Within PBEsol on HSE06 bands + spin-orbit coupling, TlYS₂ (#166) is found to have a hole mobility at 300 K (mean over directions) of 99.67 cm²/(V s), a hole mobility at 300 K (in the basal plane) of 77.43 cm²/(V s) and a hole mobility at 300 K (along c) of 144.2 cm²/(V s).